Relaxed structures from a DFT study of Ir(cod)Cp adsorbed on Ir(100)

They can include metastable forms and reference structures, such as a clean host or a free molecule. Learned potentials proposed many of the starting structures, and made any amorphous part.

A slab (C13H17Ir126), relaxed in rev-vdW-DF2 with the first 75 atoms held:
156
Lattice="13.643 0 0 0 13.643 0 0 0 30" pbc="T T F"
Ir 0 0 6
Ir 2.729 0 6
Ir 5.457 0 6
Ir 8.186 0 6
Ir 10.914 0 6
Ir 0 2.729 6
Ir 2.729 2.729 6
Ir 5.457 2.729 6
Ir 8.186 2.729 6
Ir 10.914 2.729 6
Ir 0 5.457 6
Ir 2.729 5.457 6
Ir 5.457 5.457 6
Ir 8.186 5.457 6
Ir 10.914 5.457 6
Ir 0 8.186 6
Ir 2.729 8.186 6
Ir 5.457 8.186 6
Ir 8.186 8.186 6
Ir 10.914 8.186 6
Ir 0 10.914 6
Ir 2.729 10.914 6
Ir 5.457 10.914 6
Ir 8.186 10.914 6
Ir 10.914 10.914 6
Ir 1.364 1.364 7.929
Ir 4.093 1.364 7.929
Ir 6.822 1.364 7.929
Ir 9.55 1.364 7.929
Ir 12.279 1.364 7.929
Ir 1.364 4.093 7.929
Ir 4.093 4.093 7.929
Ir 6.822 4.093 7.929
Ir 9.55 4.093 7.929
Ir 12.279 4.093 7.929
Ir 1.364 6.822 7.929
Ir 4.093 6.822 7.929
Ir 6.822 6.822 7.929
Ir 9.55 6.822 7.929
Ir 12.279 6.822 7.929
Ir 1.364 9.55 7.929
Ir 4.093 9.55 7.929
Ir 6.822 9.55 7.929
Ir 9.55 9.55 7.929
Ir 12.279 9.55 7.929
Ir 1.364 12.279 7.929
Ir 4.093 12.279 7.929
Ir 6.822 12.279 7.929
Ir 9.55 12.279 7.929
Ir 12.279 12.279 7.929
Ir 0 0 9.859
Ir 2.729 0 9.859
Ir 5.457 0 9.859
Ir 8.186 0 9.859
Ir 10.914 0 9.859
Ir 0 2.729 9.859
Ir 2.729 2.729 9.859
Ir 5.457 2.729 9.859
Ir 8.186 2.729 9.859
Ir 10.914 2.729 9.859
Ir 0 5.457 9.859
Ir 2.729 5.457 9.859
Ir 5.457 5.457 9.859
Ir 8.186 5.457 9.859
Ir 10.914 5.457 9.859
Ir 0 8.186 9.859
Ir 2.729 8.186 9.859
Ir 5.457 8.186 9.859
Ir 8.186 8.186 9.859
Ir 10.914 8.186 9.859
Ir 0 10.914 9.859
Ir 2.729 10.914 9.859
Ir 5.457 10.914 9.859
Ir 8.186 10.914 9.859
Ir 10.914 10.914 9.859
Ir 1.365 1.359 11.814
Ir 4.093 1.362 11.821
Ir 6.82 1.361 11.809
Ir 9.548 1.358 11.806
Ir 12.279 1.367 11.82
Ir 1.358 4.098 11.81
Ir 4.1 4.093 11.81
Ir 6.824 4.092 11.806
Ir 9.549 4.092 11.804
Ir 12.281 4.091 11.827
Ir 1.367 6.818 11.829
Ir 4.095 6.825 11.817
Ir 6.822 6.825 11.809
Ir 9.55 6.828 11.806
Ir 12.289 6.809 11.825
Ir 1.365 9.549 11.806
Ir 4.098 9.554 11.806
Ir 6.823 9.551 11.812
Ir 9.549 9.551 11.812
Ir 12.272 9.55 11.806
Ir 1.365 12.276 11.806
Ir 4.096 12.279 11.809
Ir 6.822 12.278 11.812
Ir 9.549 12.277 11.812
Ir 12.275 12.278 11.808
Ir 5.456 0 13.632
Ir 8.186 -0.001 13.631
Ir 10.914 0 13.632
Ir 5.473 2.73 13.63
Ir 8.185 2.727 13.627
Ir 10.889 2.725 13.631
Ir 5.476 5.457 13.627
Ir 8.185 5.458 13.626
Ir 10.882 5.457 13.628
Ir 0 8.214 13.628
Ir 2.732 8.207 13.632
Ir 5.457 8.187 13.632
Ir 8.186 8.186 13.631
Ir 10.915 8.186 13.632
Ir -0.001 10.914 13.626
Ir 2.73 10.914 13.629
Ir 5.459 10.915 13.632
Ir 8.186 10.914 13.631
Ir 10.914 10.914 13.631
Ir 0.001 13.622 13.628
Ir 2.728 13.625 13.632
Ir -0.001 2.698 13.672
Ir 2.723 2.735 13.662
Ir 2.749 5.451 13.668
Ir 13.603 5.5 13.715
C 0.676 3.083 15.747
C 2.171 3.32 15.675
C 2.378 4.819 15.712
C 0 4.402 15.811
C 1.038 5.43 15.931
H 12.588 4.531 16.05
H 0.869 6.492 16.111
H 0.25 2.181 16.203
H 3.247 5.22 16.249
H 2.837 2.684 16.275
Ir 1.095 4.204 17.815
H 13.434 6.447 18.457
H 2.308 2.022 18.804
H 2.186 6.444 18.776
H 13.537 2.042 18.859
C 0.204 5.626 19.059
C 0.402 2.891 19.332
C 1.836 2.888 19.289
C 1.632 5.631 19.263
H 11.876 4.982 19.506
H 3.75 3.568 19.91
C 12.85 5.011 20.017
C 2.72 3.594 20.298
C 13.25 3.582 20.433
C 2.296 5.061 20.512
H 12.346 2.996 20.649
H 3.179 5.666 20.76
H 12.716 5.661 20.901
H 2.736 3.043 21.256
H 0.196 3.594 21.362
H 1.612 5.153 21.369

A slab (C13H17Ir126), relaxed in rev-vdW-DF2 with the first 75 atoms held:
156
Lattice="13.643 0 0 0 13.643 0 0 0 30" pbc="T T F"
Ir 0 0 6
Ir 2.729 0 6
Ir 5.457 0 6
Ir 8.186 0 6
Ir 10.914 0 6
Ir 0 2.729 6
Ir 2.729 2.729 6
Ir 5.457 2.729 6
Ir 8.186 2.729 6
Ir 10.914 2.729 6
Ir 0 5.457 6
Ir 2.729 5.457 6
Ir 5.457 5.457 6
Ir 8.186 5.457 6
Ir 10.914 5.457 6
Ir 0 8.186 6
Ir 2.729 8.186 6
Ir 5.457 8.186 6
Ir 8.186 8.186 6
Ir 10.914 8.186 6
Ir 0 10.914 6
Ir 2.729 10.914 6
Ir 5.457 10.914 6
Ir 8.186 10.914 6
Ir 10.914 10.914 6
Ir 1.364 1.364 7.929
Ir 4.093 1.364 7.929
Ir 6.822 1.364 7.929
Ir 9.55 1.364 7.929
Ir 12.279 1.364 7.929
Ir 1.364 4.093 7.929
Ir 4.093 4.093 7.929
Ir 6.822 4.093 7.929
Ir 9.55 4.093 7.929
Ir 12.279 4.093 7.929
Ir 1.364 6.822 7.929
Ir 4.093 6.822 7.929
Ir 6.822 6.822 7.929
Ir 9.55 6.822 7.929
Ir 12.279 6.822 7.929
Ir 1.364 9.55 7.929
Ir 4.093 9.55 7.929
Ir 6.822 9.55 7.929
Ir 9.55 9.55 7.929
Ir 12.279 9.55 7.929
Ir 1.364 12.279 7.929
Ir 4.093 12.279 7.929
Ir 6.822 12.279 7.929
Ir 9.55 12.279 7.929
Ir 12.279 12.279 7.929
Ir 0 0 9.859
Ir 2.729 0 9.859
Ir 5.457 0 9.859
Ir 8.186 0 9.859
Ir 10.914 0 9.859
Ir 0 2.729 9.859
Ir 2.729 2.729 9.859
Ir 5.457 2.729 9.859
Ir 8.186 2.729 9.859
Ir 10.914 2.729 9.859
Ir 0 5.457 9.859
Ir 2.729 5.457 9.859
Ir 5.457 5.457 9.859
Ir 8.186 5.457 9.859
Ir 10.914 5.457 9.859
Ir 0 8.186 9.859
Ir 2.729 8.186 9.859
Ir 5.457 8.186 9.859
Ir 8.186 8.186 9.859
Ir 10.914 8.186 9.859
Ir 0 10.914 9.859
Ir 2.729 10.914 9.859
Ir 5.457 10.914 9.859
Ir 8.186 10.914 9.859
Ir 10.914 10.914 9.859
Ir 1.364 1.371 11.806
Ir 4.105 1.354 11.825
Ir 6.823 1.362 11.827
Ir 9.548 1.364 11.82
Ir 12.279 1.368 11.808
Ir 1.364 4.094 11.812
Ir 4.087 4.093 11.806
Ir 6.823 4.094 11.804
Ir 9.556 4.095 11.806
Ir 12.28 4.094 11.812
Ir 1.363 6.82 11.812
Ir 4.089 6.821 11.809
Ir 6.823 6.819 11.806
Ir 9.553 6.822 11.809
Ir 12.28 6.821 11.812
Ir 1.361 9.545 11.806
Ir 4.089 9.548 11.817
Ir 6.822 9.544 11.811
Ir 9.552 9.55 11.821
Ir 12.279 9.547 11.809
Ir 1.365 12.278 11.806
Ir 4.097 12.276 11.829
Ir 6.817 12.285 11.81
Ir 9.556 12.278 11.813
Ir 12.281 12.278 11.806
Ir 0.001 0.001 13.626
Ir 2.7 0 13.628
Ir 10.936 -0.001 13.628
Ir 0 2.729 13.631
Ir 2.729 2.728 13.632
Ir 10.915 2.729 13.632
Ir 5.458 2.761 13.628
Ir 8.189 2.754 13.631
Ir 0 5.457 13.631
Ir 2.729 5.457 13.631
Ir 5.456 5.458 13.626
Ir 8.188 5.458 13.627
Ir 10.915 5.457 13.631
Ir 0 8.184 13.631
Ir 2.728 8.187 13.632
Ir 5.458 8.167 13.627
Ir 8.185 8.17 13.63
Ir 10.914 8.187 13.632
Ir 0.001 10.913 13.629
Ir 2.708 10.911 13.632
Ir 10.932 10.915 13.632
Ir 5.415 0.039 13.715
Ir 8.216 0.001 13.672
Ir 5.464 10.894 13.669
Ir 8.18 10.92 13.662
C 6.099 11.264 15.713
C 7.599 11.47 15.674
C 7.835 12.965 15.75
C 6.515 0 15.81
C 5.488 12.603 15.933
H 6.385 1.055 16.046
H 4.427 12.772 16.115
H 8.74 13.393 16.197
H 5.701 10.396 16.251
H 8.234 10.805 16.275
Ir 6.726 12.559 17.816
H 4.453 0.155 18.482
H 8.864 0.184 18.823
H 4.534 11.405 18.815
H 8.955 11.414 18.782
C 5.293 13.413 19.075
C 8.082 11.863 19.275
C 5.335 11.988 19.287
C 8.036 13.297 19.31
H 5.885 1.763 19.501
H 7.463 9.934 19.912
C 5.892 0.791 20.018
C 7.416 10.964 20.298
C 7.338 0.435 20.416
C 5.943 11.349 20.532
H 7.9 1.358 20.618
H 5.365 10.453 20.798
H 5.252 0.911 20.912
H 7.983 10.964 21.247
H 7.356 13.496 21.349
H 5.847 12.038 21.385

A slab (C13H17Ir126), relaxed in rev-vdW-DF2 with the first 75 atoms held:
156
Lattice="13.643 0 0 0 13.643 0 0 0 30" pbc="T T F"
Ir 0 0 6
Ir 2.729 0 6
Ir 5.457 0 6
Ir 8.186 0 6
Ir 10.914 0 6
Ir 0 2.729 6
Ir 2.729 2.729 6
Ir 5.457 2.729 6
Ir 8.186 2.729 6
Ir 10.914 2.729 6
Ir 0 5.457 6
Ir 2.729 5.457 6
Ir 5.457 5.457 6
Ir 8.186 5.457 6
Ir 10.914 5.457 6
Ir 0 8.186 6
Ir 2.729 8.186 6
Ir 5.457 8.186 6
Ir 8.186 8.186 6
Ir 10.914 8.186 6
Ir 0 10.914 6
Ir 2.729 10.914 6
Ir 5.457 10.914 6
Ir 8.186 10.914 6
Ir 10.914 10.914 6
Ir 1.364 1.364 7.929
Ir 4.093 1.364 7.929
Ir 6.822 1.364 7.929
Ir 9.55 1.364 7.929
Ir 12.279 1.364 7.929
Ir 1.364 4.093 7.929
Ir 4.093 4.093 7.929
Ir 6.822 4.093 7.929
Ir 9.55 4.093 7.929
Ir 12.279 4.093 7.929
Ir 1.364 6.822 7.929
Ir 4.093 6.822 7.929
Ir 6.822 6.822 7.929
Ir 9.55 6.822 7.929
Ir 12.279 6.822 7.929
Ir 1.364 9.55 7.929
Ir 4.093 9.55 7.929
Ir 6.822 9.55 7.929
Ir 9.55 9.55 7.929
Ir 12.279 9.55 7.929
Ir 1.364 12.279 7.929
Ir 4.093 12.279 7.929
Ir 6.822 12.279 7.929
Ir 9.55 12.279 7.929
Ir 12.279 12.279 7.929
Ir 0 0 9.859
Ir 2.729 0 9.859
Ir 5.457 0 9.859
Ir 8.186 0 9.859
Ir 10.914 0 9.859
Ir 0 2.729 9.859
Ir 2.729 2.729 9.859
Ir 5.457 2.729 9.859
Ir 8.186 2.729 9.859
Ir 10.914 2.729 9.859
Ir 0 5.457 9.859
Ir 2.729 5.457 9.859
Ir 5.457 5.457 9.859
Ir 8.186 5.457 9.859
Ir 10.914 5.457 9.859
Ir 0 8.186 9.859
Ir 2.729 8.186 9.859
Ir 5.457 8.186 9.859
Ir 8.186 8.186 9.859
Ir 10.914 8.186 9.859
Ir 0 10.914 9.859
Ir 2.729 10.914 9.859
Ir 5.457 10.914 9.859
Ir 8.186 10.914 9.859
Ir 10.914 10.914 9.859
Ir 1.364 1.371 11.806
Ir 4.105 1.354 11.825
Ir 6.823 1.363 11.826
Ir 9.548 1.364 11.82
Ir 12.279 1.368 11.808
Ir 1.364 4.094 11.812
Ir 4.087 4.093 11.806
Ir 6.823 4.094 11.804
Ir 9.556 4.095 11.806
Ir 12.28 4.094 11.812
Ir 1.363 6.82 11.812
Ir 4.089 6.821 11.809
Ir 6.823 6.819 11.806
Ir 9.554 6.823 11.809
Ir 12.279 6.821 11.812
Ir 1.361 9.544 11.806
Ir 4.089 9.548 11.816
Ir 6.822 9.544 11.811
Ir 9.552 9.55 11.821
Ir 12.278 9.547 11.809
Ir 1.365 12.278 11.806
Ir 4.096 12.276 11.829
Ir 6.817 12.285 11.81
Ir 9.556 12.278 11.814
Ir 12.281 12.278 11.806
Ir 0.001 0.001 13.626
Ir 2.7 0 13.628
Ir 10.936 -0.001 13.628
Ir 0 2.729 13.631
Ir 2.729 2.728 13.632
Ir 10.914 2.729 13.632
Ir 5.458 2.761 13.628
Ir 8.189 2.754 13.631
Ir 0 5.457 13.631
Ir 2.729 5.457 13.631
Ir 5.456 5.458 13.626
Ir 8.188 5.458 13.627
Ir 10.915 5.457 13.631
Ir 0 8.184 13.631
Ir 2.728 8.187 13.631
Ir 5.458 8.167 13.627
Ir 8.184 8.169 13.63
Ir 10.914 8.187 13.632
Ir 0.001 10.913 13.629
Ir 2.707 10.911 13.632
Ir 10.932 10.915 13.632
Ir 5.417 0.041 13.717
Ir 8.214 0 13.671
Ir 5.463 10.894 13.666
Ir 8.179 10.921 13.664
C 6.092 11.26 15.71
C 7.59 11.478 15.673
C 7.813 12.976 15.748
C 6.488 0 15.806
C 5.469 12.596 15.928
H 6.353 1.05 16.063
H 4.406 12.758 16.105
H 5.696 10.385 16.239
H 8.709 13.407 16.212
H 8.23 10.819 16.278
Ir 6.683 12.519 17.816
H 4.318 11.488 18.51
H 4.54 0.249 18.615
H 8.955 13.6 18.75
H 8.7 11.215 19.024
C 5.16 11.875 19.1
C 5.287 13.31 19.169
C 8.039 13.257 19.25
C 7.89 11.838 19.422
H 7.532 1.634 19.665
H 5.598 9.903 19.749
C 7.402 0.653 20.148
C 5.655 10.92 20.166
C 5.899 0.388 20.365
H 5.375 1.342 20.517
C 7.11 11.22 20.576
H 7.603 10.289 20.889
H 4.98 10.933 21.041
H 7.937 0.71 21.114
H 5.731 13.44 21.277
H 7.143 11.889 21.45

A slab (C13H17Ir126), relaxed in rev-vdW-DF2 with the first 75 atoms held:
156
Lattice="13.643 0 0 0 13.643 0 0 0 30" pbc="T T F"
Ir 0 0 6
Ir 2.729 0 6
Ir 5.457 0 6
Ir 8.186 0 6
Ir 10.914 0 6
Ir 0 2.729 6
Ir 2.729 2.729 6
Ir 5.457 2.729 6
Ir 8.186 2.729 6
Ir 10.914 2.729 6
Ir 0 5.457 6
Ir 2.729 5.457 6
Ir 5.457 5.457 6
Ir 8.186 5.457 6
Ir 10.914 5.457 6
Ir 0 8.186 6
Ir 2.729 8.186 6
Ir 5.457 8.186 6
Ir 8.186 8.186 6
Ir 10.914 8.186 6
Ir 0 10.914 6
Ir 2.729 10.914 6
Ir 5.457 10.914 6
Ir 8.186 10.914 6
Ir 10.914 10.914 6
Ir 1.364 1.364 7.929
Ir 4.093 1.364 7.929
Ir 6.822 1.364 7.929
Ir 9.55 1.364 7.929
Ir 12.279 1.364 7.929
Ir 1.364 4.093 7.929
Ir 4.093 4.093 7.929
Ir 6.822 4.093 7.929
Ir 9.55 4.093 7.929
Ir 12.279 4.093 7.929
Ir 1.364 6.822 7.929
Ir 4.093 6.822 7.929
Ir 6.822 6.822 7.929
Ir 9.55 6.822 7.929
Ir 12.279 6.822 7.929
Ir 1.364 9.55 7.929
Ir 4.093 9.55 7.929
Ir 6.822 9.55 7.929
Ir 9.55 9.55 7.929
Ir 12.279 9.55 7.929
Ir 1.364 12.279 7.929
Ir 4.093 12.279 7.929
Ir 6.822 12.279 7.929
Ir 9.55 12.279 7.929
Ir 12.279 12.279 7.929
Ir 0 0 9.859
Ir 2.729 0 9.859
Ir 5.457 0 9.859
Ir 8.186 0 9.859
Ir 10.914 0 9.859
Ir 0 2.729 9.859
Ir 2.729 2.729 9.859
Ir 5.457 2.729 9.859
Ir 8.186 2.729 9.859
Ir 10.914 2.729 9.859
Ir 0 5.457 9.859
Ir 2.729 5.457 9.859
Ir 5.457 5.457 9.859
Ir 8.186 5.457 9.859
Ir 10.914 5.457 9.859
Ir 0 8.186 9.859
Ir 2.729 8.186 9.859
Ir 5.457 8.186 9.859
Ir 8.186 8.186 9.859
Ir 10.914 8.186 9.859
Ir 0 10.914 9.859
Ir 2.729 10.914 9.859
Ir 5.457 10.914 9.859
Ir 8.186 10.914 9.859
Ir 10.914 10.914 9.859
Ir 1.366 1.363 11.806
Ir 4.093 1.363 11.806
Ir 6.824 1.362 11.827
Ir 9.546 1.371 11.811
Ir 12.283 1.363 11.815
Ir 1.365 4.097 11.808
Ir 4.093 4.099 11.806
Ir 6.834 4.082 11.825
Ir 9.552 4.09 11.828
Ir 12.275 4.091 11.82
Ir 1.366 6.823 11.812
Ir 4.092 6.822 11.812
Ir 6.815 6.822 11.805
Ir 9.551 6.823 11.804
Ir 12.286 6.824 11.805
Ir 1.365 9.549 11.812
Ir 4.092 9.548 11.812
Ir 6.818 9.55 11.809
Ir 9.551 9.548 11.806
Ir 12.282 9.551 11.81
Ir 1.364 12.275 11.809
Ir 4.09 12.274 11.807
Ir 6.817 12.277 11.817
Ir 9.55 12.272 11.81
Ir 12.281 12.278 11.821
Ir 0.018 0.001 13.632
Ir 0.022 2.728 13.627
Ir 2.729 2.73 13.626
Ir 5.429 2.728 13.627
Ir 0 5.458 13.632
Ir 2.729 5.458 13.631
Ir 5.457 5.457 13.632
Ir 8.185 5.489 13.628
Ir 10.918 5.484 13.63
Ir 0.001 8.186 13.631
Ir 2.729 8.186 13.631
Ir 5.457 8.186 13.631
Ir 8.185 8.187 13.626
Ir 10.916 8.186 13.627
Ir 0 10.915 13.632
Ir 2.728 10.913 13.631
Ir 5.456 10.915 13.631
Ir 8.186 10.897 13.627
Ir 10.913 10.899 13.63
Ir 2.729 13.641 13.629
Ir 5.436 13.64 13.632
Ir 10.907 0.004 13.665
Ir 10.949 2.734 13.675
Ir 8.14 2.765 13.713
Ir 8.193 13.626 13.666
C 8.81 0.374 15.705
C 10.316 0.539 15.676
C 10.588 2.022 15.774
C 9.293 2.744 15.802
C 8.234 1.734 15.914
H 9.19 3.806 16.018
H 7.179 1.933 16.108
H 11.519 2.432 16.179
H 8.388 13.168 16.256
H 10.924 13.498 16.285
Ir 9.449 1.685 17.814
H 7.137 0.596 18.6
H 7.266 3.008 18.589
H 11.694 2.887 18.656
H 11.532 0.509 19.046
C 7.971 1.043 19.159
C 8.043 2.481 19.157
C 10.8 2.534 19.187
C 10.707 1.121 19.429
H 10.221 4.551 19.508
H 8.496 12.765 19.893
C 10.137 3.593 20.043
C 8.521 0.16 20.259
C 8.649 3.283 20.302
H 8.093 4.224 20.418
C 9.97 0.533 20.627
H 10.686 3.719 20.994
H 10.504 13.28 20.976
H 7.863 0.189 21.148
H 8.521 2.732 21.246
H 9.992 1.245 21.466
